First-principles data

ordered Hg₀.₈Zn₀.₂S in I4̄m2, No. 119 was studied in DFT (PBE), where its enthalpy of formation equals -0.25 eV per atom.
Pt₂Pd₂GeSi in Pmmm, No. 47 was studied in DFT (PBEsol), where its enthalpy of formation equals -0.57 eV per atom.
Ba₂ZrNbO₆ in P4/mmm, No. 123 was studied in WC (remark: doubtful: it includes the strain energy of another functional's geometry), where its enthalpy of formation equals -3.25 eV per atom.
Within DFT (PBE), cadmium metastannate in C2/m, No. 12 (remark: doubtful: it includes the strain energy of another functional's geometry) is found to have an enthalpy of formation of -1.21 eV per atom.
CaNi₃Pt₄O₁₂ in Im3̄, No. 204 was studied in PBE+U, where its enthalpy of formation equals -1.21 eV per atom.
MgSc₂O₄ in I4/mmm, No. 139 was studied in MACE-MPA-0 (machine-learned potential), where its enthalpy of formation equals -2.99 eV per atom.
Within DFT-LDA, SbNbBi2I2 in P-6m2 is found to have an enthalpy of formation of -0.05 eV per atom.
SrHfZn₆Ge₃ in P6̄, No. 174 was studied in DFT (PBEsol), where its enthalpy of formation equals -0.24 eV per atom.
Within RPBE, Sn2GeSi in P3m1 is found to have an enthalpy of formation of 0.11 eV per atom.
ordered Hf₀.₃₇₅Zr₀.₆₂₅N in P6̄m2, No. 187 (P6̄m2 site ordering, fraction of unlike pairs = 38%) was studied in DFT-LDA, where its enthalpy of formation equals -2.16 eV per atom.
TiVCr₂C₂ in P4mm, No. 99 was studied in DFT (PBE) (remark: doubtful: it includes the strain energy of another functional's geometry), where its enthalpy of formation equals -0.48 eV per atom.
Within DFT (PBEsol), BaAl₂SnO₆ in P4/mmm, No. 123 is found to have an enthalpy of formation of -2.37 eV per atom.
Na₆CTe in Pmmm, No. 47 was studied in PBE+D3 (remark: doubtful: it includes the strain energy of another functional's geometry), where its enthalpy of formation equals 0.22 eV per atom.
Within r2SCAN meta-GGA, Pd3PtGe2Ga2 in Pm (remark: doubtful: it includes the strain energy of another functional's geometry) is found to have an enthalpy of formation of -0.55 eV per atom.
Measurements on SiC (phase not stated) find a formation enthalpy of -15 kcal/mol (298 K). silicon carbide in P6₃/mmc, No. 194 was studied in DFT (PBE) (remark: doubtful: it includes the strain energy of another functional's geometry), where its enthalpy of formation equals 0.52 eV per atom.
Mn2SbAs in P-6m2 was studied in DFT (PBE), where its enthalpy of formation equals -0.10 eV per atom.
GaTaAs₂Br₂ in Pm, No. 6 was studied in PET-MAD-S 1.6+D3(BJ) (machine-learned potential), where its enthalpy of formation equals -0.50 eV per atom.
Within DFT (PBEsol), RhAgCu in P3m1, No. 156 is found to have an enthalpy of formation of 0.15 eV per atom.
Co3Fe in Pm-3m was studied in MS2 (remark: doubtful: it includes the strain energy of another functional's geometry), where its enthalpy of formation equals -0.10 eV per atom.
ZrW2TiSi4 in Pmm2 was studied in LAK (remark: doubtful: it includes the strain energy of another functional's geometry), where its enthalpy of formation equals -0.09 eV per atom.
InGa2AlO6 in Cm was studied in DFT-LDA (remark: doubtful: it includes the strain energy of another functional's geometry), where its enthalpy of formation equals -2.27 eV per atom.
ZrTiN in Pmn21 was studied in LAK (remark: doubtful: it includes the strain energy of another functional's geometry), where its enthalpy of formation equals -1.24 eV per atom.
Within SevenNet-l3i5 (machine-learned potential), Al₃NSb₂ in I4̄m2, No. 119 (remark: doubtful: it relaxed to a cell whose proportions differ from the given one's by over 8%) is found to have an enthalpy of formation of -0.18 eV per atom.
Within revPBE+D3, InGaNSb in R3m, No. 160 (remark: doubtful: it includes the strain energy of another functional's geometry) is found to have an enthalpy of formation of 0.15 eV per atom.